Relaxed structures from a DFT study of AlH(CH3) adsorbed on Al-terminated Al3Ti(110) precovered with 8.6 Br per nm²

They can include metastable forms and reference structures, such as a clean host or a free molecule. Learned potentials proposed many of the starting structures, and made any amorphous part.

A slab (Al67Br12CH4Ti18), relaxed in rev-vdW-DF2 with the first 48 atoms held:
102
Lattice="10.842 0 0 -2.7105 12.9145 0 0 0 27.5" pbc="T T F"
Al 1.355 2.152 6
Al 4.066 2.152 6
Al 6.776 2.152 6
Al 9.487 2.152 6
Al -1.355 6.457 6
Al 1.355 6.457 6
Al 4.066 6.457 6
Al 6.776 6.457 6
Al -1.355 10.762 6
Al 1.355 10.762 6
Al 4.066 10.762 6
Al 6.776 10.762 6
Al 0 0 7.355
Ti 2.711 0 7.355
Al 5.421 0 7.355
Ti 8.132 0 7.355
Ti 0 4.305 7.355
Al 2.71 4.305 7.355
Ti 5.421 4.305 7.355
Al 8.132 4.305 7.355
Al 0 8.61 7.355
Ti 2.711 8.61 7.355
Al 5.421 8.61 7.355
Ti 8.131 8.61 7.355
Al 1.355 2.152 8.71
Al 4.066 2.152 8.71
Al 6.776 2.152 8.71
Al 9.487 2.152 8.71
Al -1.355 6.457 8.71
Al 1.355 6.457 8.71
Al 4.066 6.457 8.71
Al 6.776 6.457 8.71
Al -1.355 10.762 8.71
Al 1.355 10.762 8.71
Al 4.066 10.762 8.71
Al 6.776 10.762 8.71
Ti 0 0 10.066
Al 2.711 0 10.066
Ti 5.421 0 10.066
Al 8.132 0 10.066
Al 0 4.305 10.066
Ti 2.71 4.305 10.066
Al 5.421 4.305 10.066
Ti 8.132 4.305 10.066
Ti 0 8.61 10.066
Al 2.711 8.61 10.066
Ti 5.421 8.61 10.066
Al 8.131 8.61 10.066
Al -1.352 6.493 11.349
Al 4.101 2.152 11.438
Al 1.334 6.511 11.386
Al 4.08 6.497 11.388
Al 6.77 6.477 11.355
Al -1.355 10.735 11.361
Al 1.34 10.726 11.402
Al 4.076 10.738 11.425
Al 6.79 10.76 11.367
Al 6.79 2.13 11.505
Al 9.489 2.142 11.534
Al 1.377 2.166 11.544
Al 8.136 4.497 12.744
Ti 5.406 4.327 12.781
Ti 0.002 4.361 12.775
Al 2.712 4.688 12.845
Ti 2.708 8.582 12.773
Ti 8.128 8.639 12.757
Al -2.68 12.845 12.798
Al 2.679 12.827 12.847
Ti 0.028 12.867 12.79
Ti 5.39 12.868 12.767
Al -0.017 8.65 12.915
Al 5.432 8.629 12.917
Al 3.059 2.362 13.896
Al 6.803 6.51 14.043
Al 9.466 6.512 14.039
Al -1.28 10.849 13.994
Al 6.656 10.817 13.972
Al 1.265 6.542 14.158
Al 4.17 6.55 14.152
Al 4.046 10.623 14.194
Al 1.379 10.656 14.15
H 2.705 7.756 14.462
Al 9.365 1.251 14.63
Al 6.777 0.822 15.003
Br 6.218 3.265 15.088
Br -0.365 3.306 15.156
Al 2.887 0.26 15.503
Br 8.093 9.83 15.74
Br 2.907 2.918 16.248
Br 8.162 6.209 16.185
Br 4.456 6.55 16.65
Br 0.922 9.835 16.603
Br 5.121 0.192 16.74
Br 1.09 6.399 16.655
Br 4.438 10.053 16.679
Br 8.57 0.852 16.931
Al 2.735 8.28 17.331
Br -1.269 12.715 17.261
C 2.757 8.281 19.278
H 3.792 8.237 19.647
H 2.212 7.416 19.683
H 2.292 9.198 19.67

A slab (Al67Br12CH4Ti18), relaxed in rev-vdW-DF2 with the first 48 atoms held:
102
Lattice="10.842 0 0 -2.7105 12.9145 0 0 0 27.5" pbc="T T F"
Al 1.355 2.152 6
Al 4.066 2.152 6
Al 6.776 2.152 6
Al 9.487 2.152 6
Al -1.355 6.457 6
Al 1.355 6.457 6
Al 4.066 6.457 6
Al 6.776 6.457 6
Al -1.355 10.762 6
Al 1.355 10.762 6
Al 4.066 10.762 6
Al 6.776 10.762 6
Al 0 0 7.355
Ti 2.711 0 7.355
Al 5.421 0 7.355
Ti 8.132 0 7.355
Ti 0 4.305 7.355
Al 2.71 4.305 7.355
Ti 5.421 4.305 7.355
Al 8.132 4.305 7.355
Al 0 8.61 7.355
Ti 2.711 8.61 7.355
Al 5.421 8.61 7.355
Ti 8.131 8.61 7.355
Al 1.355 2.152 8.71
Al 4.066 2.152 8.71
Al 6.776 2.152 8.71
Al 9.487 2.152 8.71
Al -1.355 6.457 8.71
Al 1.355 6.457 8.71
Al 4.066 6.457 8.71
Al 6.776 6.457 8.71
Al -1.355 10.762 8.71
Al 1.355 10.762 8.71
Al 4.066 10.762 8.71
Al 6.776 10.762 8.71
Ti 0 0 10.066
Al 2.711 0 10.066
Ti 5.421 0 10.066
Al 8.132 0 10.066
Al 0 4.305 10.066
Ti 2.71 4.305 10.066
Al 5.421 4.305 10.066
Ti 8.132 4.305 10.066
Ti 0 8.61 10.066
Al 2.711 8.61 10.066
Ti 5.421 8.61 10.066
Al 8.131 8.61 10.066
Al 1.363 6.497 11.346
Al 4.082 6.489 11.348
Al 6.75 2.18 11.388
Al -1.331 6.504 11.379
Al 6.774 6.489 11.394
Al -1.345 10.738 11.428
Al 1.364 10.745 11.371
Al 4.051 10.729 11.37
Al 6.757 10.727 11.41
Al 1.357 2.13 11.54
Al 4.054 2.13 11.518
Al 9.462 2.174 11.546
Ti 5.435 4.347 12.72
Ti 0.033 4.361 12.736
Al 2.725 4.486 12.725
Ti 5.404 12.897 12.741
Al 5.434 0.004 12.794
Ti 2.708 8.622 12.769
Al 8.13 4.455 12.86
Al -0.015 8.611 12.92
Al 5.411 8.631 12.936
Ti 8.126 8.589 12.908
Ti -0.006 12.871 12.859
Al 8.102 12.896 12.895
Al 7.015 2.234 14.003
Al 1.377 6.471 14.031
Al 4.071 6.464 14.035
Al 1.27 10.794 13.964
Al 4.107 10.888 13.991
Al -1.307 6.433 14.106
Al 6.732 6.462 14.118
Al 6.744 10.716 14.144
Al -1.374 10.729 14.174
H 8.138 8.415 14.885
Al 1.447 1.06 14.993
Al 8.853 0.626 15.106
Al 4.12 0.666 15.133
Br 4.865 3.217 15.063
Br 0.456 3.326 15.051
Br 2.68 9.543 15.6
Br 8.061 2.754 16.239
Br 2.754 6.058 16.155
Br -0.906 6.549 16.539
Br 6.175 10.058 16.51
Br 6.466 6.401 16.556
Br -0.921 10.269 16.57
Br 3.101 12.83 16.66
Br 10.491 0.249 16.793
Al 8.134 8.39 16.778
Br 2.738 1.44 17.128
C 8.149 8.467 18.746
H -1.711 8.158 19.137
H 7.955 9.494 19.091
H 7.385 7.808 19.184

A slab (Al67Br12CH4Ti18), relaxed in rev-vdW-DF2 with the first 48 atoms held:
102
Lattice="10.842 0 0 -2.7105 12.9145 0 0 0 27.5" pbc="T T F"
Al 1.355 2.152 6
Al 4.066 2.152 6
Al 6.776 2.152 6
Al 9.487 2.152 6
Al -1.355 6.457 6
Al 1.355 6.457 6
Al 4.066 6.457 6
Al 6.776 6.457 6
Al -1.355 10.762 6
Al 1.355 10.762 6
Al 4.066 10.762 6
Al 6.776 10.762 6
Al 0 0 7.355
Ti 2.711 0 7.355
Al 5.421 0 7.355
Ti 8.132 0 7.355
Ti 0 4.305 7.355
Al 2.71 4.305 7.355
Ti 5.421 4.305 7.355
Al 8.132 4.305 7.355
Al 0 8.61 7.355
Ti 2.711 8.61 7.355
Al 5.421 8.61 7.355
Ti 8.131 8.61 7.355
Al 1.355 2.152 8.71
Al 4.066 2.152 8.71
Al 6.776 2.152 8.71
Al 9.487 2.152 8.71
Al -1.355 6.457 8.71
Al 1.355 6.457 8.71
Al 4.066 6.457 8.71
Al 6.776 6.457 8.71
Al -1.355 10.762 8.71
Al 1.355 10.762 8.71
Al 4.066 10.762 8.71
Al 6.776 10.762 8.71
Ti 0 0 10.066
Al 2.711 0 10.066
Ti 5.421 0 10.066
Al 8.132 0 10.066
Al 0 4.305 10.066
Ti 2.71 4.305 10.066
Al 5.421 4.305 10.066
Ti 8.132 4.305 10.066
Ti 0 8.61 10.066
Al 2.711 8.61 10.066
Ti 5.421 8.61 10.066
Al 8.131 8.61 10.066
Al 1.337 10.752 11.348
Al 1.388 2.13 11.405
Al 4.04 6.499 11.426
Al 6.752 6.492 11.404
Al 9.479 6.475 11.381
Al -1.369 10.739 11.395
Al 4.075 10.729 11.399
Al 6.779 10.741 11.375
Al 9.515 2.13 11.499
Al 6.77 2.152 11.516
Al 1.342 6.464 11.539
Al 4.074 2.159 11.56
Ti 2.715 8.633 12.737
Ti -0.058 12.838 12.727
Ti 5.401 12.848 12.704
Ti 0.024 4.296 12.848
Al 2.691 4.318 12.836
Ti 5.436 4.329 12.804
Al 8.155 4.277 12.824
Ti 8.139 8.629 12.777
Al -0.006 8.674 12.77
Al 2.692 12.745 12.829
Al 8.115 12.804 12.786
Al 5.413 8.614 12.914
Al 1.049 2.069 14.032
Al -1.181 6.429 13.969
Al 1.348 10.674 14.036
Al 4.223 6.403 14.125
Al 6.9 6.489 14.084
Al 6.728 10.739 14.081
Al 4.033 10.732 14.202
Al -1.384 10.755 14.176
Al 4.146 3.257 14.875
Al 6.723 3.272 14.948
Br 8.124 1.106 14.963
Al 9.723 3.384 15.006
Br 3.059 0.962 15.146
Br 2.308 7.534 15.198
Al 1.027 5.252 15.332
H -0.87 7.127 15.465
Al 8.651 8.376 15.481
Br 5.58 6.915 16.224
Br 7.725 11.445 16.204
Br 0.323 10.305 16.256
Br 0.144 2.033 16.588
Br 8.194 4.412 16.63
Br 4.029 10.767 16.555
Br 2.959 4.29 16.677
Br 5.599 2.212 16.91
C 8.351 8.333 17.427
Br 0.281 5.889 17.531
H 7.412 8.834 17.697
H 8.322 7.288 17.768
H -1.66 8.831 17.946

A slab (Al67Br12CH4Ti18), relaxed in rev-vdW-DF2 with the first 48 atoms held:
102
Lattice="10.842 0 0 -2.7105 12.9145 0 0 0 27.5" pbc="T T F"
Al 1.355 2.152 6
Al 4.066 2.152 6
Al 6.776 2.152 6
Al 9.487 2.152 6
Al -1.355 6.457 6
Al 1.355 6.457 6
Al 4.066 6.457 6
Al 6.776 6.457 6
Al -1.355 10.762 6
Al 1.355 10.762 6
Al 4.066 10.762 6
Al 6.776 10.762 6
Al 0 0 7.355
Ti 2.711 0 7.355
Al 5.421 0 7.355
Ti 8.132 0 7.355
Ti 0 4.305 7.355
Al 2.71 4.305 7.355
Ti 5.421 4.305 7.355
Al 8.132 4.305 7.355
Al 0 8.61 7.355
Ti 2.711 8.61 7.355
Al 5.421 8.61 7.355
Ti 8.131 8.61 7.355
Al 1.355 2.152 8.71
Al 4.066 2.152 8.71
Al 6.776 2.152 8.71
Al 9.487 2.152 8.71
Al -1.355 6.457 8.71
Al 1.355 6.457 8.71
Al 4.066 6.457 8.71
Al 6.776 6.457 8.71
Al -1.355 10.762 8.71
Al 1.355 10.762 8.71
Al 4.066 10.762 8.71
Al 6.776 10.762 8.71
Ti 0 0 10.066
Al 2.711 0 10.066
Ti 5.421 0 10.066
Al 8.132 0 10.066
Al 0 4.305 10.066
Ti 2.71 4.305 10.066
Al 5.421 4.305 10.066
Ti 8.132 4.305 10.066
Ti 0 8.61 10.066
Al 2.711 8.61 10.066
Ti 5.421 8.61 10.066
Al 8.131 8.61 10.066
Al 1.347 6.479 11.343
Al 4.083 6.473 11.345
Al 6.751 2.209 11.398
Al 9.478 2.209 11.401
Al -1.356 6.464 11.39
Al 6.788 6.463 11.408
Al -1.356 10.717 11.424
Al 1.367 10.741 11.372
Al 4.082 10.776 11.356
Al 1.346 2.114 11.566
Al 4.059 2.122 11.561
Al 6.755 10.758 11.566
Ti 0.011 4.375 12.732
Ti 5.419 4.364 12.729
Al 2.717 4.499 12.737
Ti 2.705 8.589 12.742
Ti 8.1 0.064 12.764
Ti 8.129 8.543 12.814
Ti -0.028 12.799 12.806
Al 2.72 12.876 12.807
Al 8.094 12.884 12.801
Al 8.134 4.387 12.913
Al 0.003 8.588 12.91
Al 5.396 8.589 12.907
Al 4.116 10.721 13.933
Al 9.548 2.174 14.049
Al 1.401 6.485 14.037
Al 4.063 6.477 14.045
Al 1.261 10.746 13.993
Al 6.747 2.178 14.054
Al -1.255 6.418 14.115
Al 6.706 6.405 14.155
Al -1.4 10.612 14.183
H 8.189 7.649 14.479
Al 6.861 9.976 14.69
Al 1.319 0.723 14.933
Al 4.014 0.757 14.923
Br 0.695 3.279 15.166
Br 4.754 3.257 15.18
Br 5.626 12.117 15.361
Br 2.683 9.784 15.798
Br 8.16 2.573 16.133
Br 2.788 6.149 16.198
Br 6.649 6.126 16.642
Br -0.849 6.218 16.621
Br -0.912 9.72 16.74
Br 4.723 0.233 17.06
Br 0.542 0.272 17.063
Br 6.443 9.455 17.094
Al 8.387 7.906 17.503
C 8.469 7.747 19.44
H 7.791 6.959 19.801
H -1.353 7.493 19.764
H 8.182 8.694 19.92

A slab (Al67Br12CH4Ti18), relaxed in rev-vdW-DF2 with the first 48 atoms held:
102
Lattice="10.842 0 0 -2.7105 12.9145 0 0 0 27.5" pbc="T T F"
Al 1.355 2.152 6
Al 4.066 2.152 6
Al 6.776 2.152 6
Al 9.487 2.152 6
Al -1.355 6.457 6
Al 1.355 6.457 6
Al 4.066 6.457 6
Al 6.776 6.457 6
Al -1.355 10.762 6
Al 1.355 10.762 6
Al 4.066 10.762 6
Al 6.776 10.762 6
Al 0 0 7.355
Ti 2.711 0 7.355
Al 5.421 0 7.355
Ti 8.132 0 7.355
Ti 0 4.305 7.355
Al 2.71 4.305 7.355
Ti 5.421 4.305 7.355
Al 8.132 4.305 7.355
Al 0 8.61 7.355
Ti 2.711 8.61 7.355
Al 5.421 8.61 7.355
Ti 8.131 8.61 7.355
Al 1.355 2.152 8.71
Al 4.066 2.152 8.71
Al 6.776 2.152 8.71
Al 9.487 2.152 8.71
Al -1.355 6.457 8.71
Al 1.355 6.457 8.71
Al 4.066 6.457 8.71
Al 6.776 6.457 8.71
Al -1.355 10.762 8.71
Al 1.355 10.762 8.71
Al 4.066 10.762 8.71
Al 6.776 10.762 8.71
Ti 0 0 10.066
Al 2.711 0 10.066
Ti 5.421 0 10.066
Al 8.132 0 10.066
Al 0 4.305 10.066
Ti 2.71 4.305 10.066
Al 5.421 4.305 10.066
Ti 8.132 4.305 10.066
Ti 0 8.61 10.066
Al 2.711 8.61 10.066
Ti 5.421 8.61 10.066
Al 8.131 8.61 10.066
Al 1.363 6.498 11.346
Al 4.083 6.489 11.348
Al 6.749 2.179 11.387
Al -1.332 6.504 11.379
Al 6.775 6.49 11.395
Al -1.345 10.738 11.428
Al 1.364 10.744 11.371
Al 4.051 10.729 11.37
Al 6.756 10.727 11.411
Al 1.357 2.131 11.539
Al 4.053 2.131 11.518
Al 9.462 2.176 11.548
Ti 5.434 4.348 12.72
Ti 0.034 4.362 12.735
Al 2.725 4.487 12.725
Ti 5.404 12.897 12.741
Al 5.434 0.003 12.794
Ti 2.708 8.621 12.769
Al 8.13 4.455 12.86
Al -0.015 8.611 12.92
Al 5.411 8.631 12.936
Ti 8.125 8.589 12.908
Ti -0.006 12.87 12.858
Al 8.102 12.898 12.896
Al 7.016 2.235 14.002
Al 1.377 6.471 14.031
Al 4.071 6.463 14.035
Al 1.27 10.793 13.964
Al 4.107 10.888 13.989
Al -1.307 6.434 14.105
Al 6.732 6.463 14.118
Al 6.745 10.715 14.146
Al -1.375 10.729 14.174
H 8.134 8.417 14.885
Al 1.449 1.061 14.991
Br 0.453 3.327 15.049
Al 8.835 0.614 15.113
Al 4.12 0.667 15.133
Br 4.864 3.217 15.062
Br 2.683 9.544 15.599
Br 8.061 2.752 16.238
Br 2.756 6.059 16.155
Br -0.903 6.555 16.539
Br 6.174 10.057 16.512
Br 6.47 6.393 16.556
Br -0.919 10.264 16.57
Br 3.098 12.831 16.661
Br 10.492 0.249 16.787
Al 8.133 8.388 16.777
Br 2.735 1.444 17.127
C 8.119 8.467 18.746
H 8.047 9.511 19.087
H 7.265 7.913 19.163
H 9.044 8.037 19.162

A slab (Al66Br12Ti18), relaxed in rev-vdW-DF2 with the first 48 atoms held:
96
Lattice="10.842 0 0 -2.7105 12.9145 0 0 0 27.5" pbc="T T F"
Al 1.355 2.152 6
Al 4.066 2.152 6
Al 6.776 2.152 6
Al 9.487 2.152 6
Al -1.355 6.457 6
Al 1.355 6.457 6
Al 4.066 6.457 6
Al 6.776 6.457 6
Al -1.355 10.762 6
Al 1.355 10.762 6
Al 4.066 10.762 6
Al 6.776 10.762 6
Al 0 0 7.355
Ti 2.711 0 7.355
Al 5.421 0 7.355
Ti 8.132 0 7.355
Ti 0 4.305 7.355
Al 2.71 4.305 7.355
Ti 5.421 4.305 7.355
Al 8.132 4.305 7.355
Al 0 8.61 7.355
Ti 2.711 8.61 7.355
Al 5.421 8.61 7.355
Ti 8.131 8.61 7.355
Al 1.355 2.152 8.71
Al 4.066 2.152 8.71
Al 6.776 2.152 8.71
Al 9.487 2.152 8.71
Al -1.355 6.457 8.71
Al 1.355 6.457 8.71
Al 4.066 6.457 8.71
Al 6.776 6.457 8.71
Al -1.355 10.762 8.71
Al 1.355 10.762 8.71
Al 4.066 10.762 8.71
Al 6.776 10.762 8.71
Ti 0 0 10.066
Al 2.711 0 10.066
Ti 5.421 0 10.066
Al 8.132 0 10.066
Al 0 4.305 10.066
Ti 2.71 4.305 10.066
Al 5.421 4.305 10.066
Ti 8.132 4.305 10.066
Ti 0 8.61 10.066
Al 2.711 8.61 10.066
Ti 5.421 8.61 10.066
Al 8.131 8.61 10.066
Al 6.791 6.482 11.347
Al 6.748 2.15 11.431
Al -1.317 6.513 11.373
Al 1.357 6.497 11.376
Al 4.098 6.505 11.405
Al -1.335 10.736 11.406
Al 4.055 10.727 11.374
Al 6.745 10.716 11.397
Al 1.374 10.752 11.386
Al 1.353 2.139 11.488
Al 4.046 2.149 11.543
Al 9.457 2.172 11.548
Ti 8.135 8.628 12.717
Ti 0.03 4.323 12.794
Ti 5.493 4.332 12.768
Al 2.758 4.514 12.82
Al 8.178 4.616 12.775
Ti 2.715 8.65 12.787
Al 8.101 12.846 12.837
Ti -0.022 12.873 12.763
Al 2.745 12.854 12.798
Ti 5.425 12.878 12.77
Al -0.01 8.613 12.887
Al 5.424 8.637 12.902
Al 7.723 2.345 13.939
Al 6.726 6.544 14.041
Al 1.221 10.838 14.016
Al 4.162 10.851 14.024
Al 1.416 6.547 14.067
Al 6.797 10.73 14.143
Al -1.3 6.529 14.205
Al 4.081 6.528 14.193
Al -1.378 10.659 14.191
Al 3.955 1.152 14.701
Al 1.35 0.828 15.021
Br 0.726 3.256 15.071
Br 5.034 3.26 15.162
Al 8.319 0.249 15.488
Br 2.677 9.688 15.624
Br 8.274 2.886 16.232
Br 7.916 6.533 16.162
Br 0.558 6.688 16.292
Br 6.24 9.898 16.309
Br -0.843 10.195 16.449
Br 4.206 6.495 16.543
Br 10.501 0.209 16.742
Br 3.066 0.941 16.974
Br 3.965 12.73 17.089
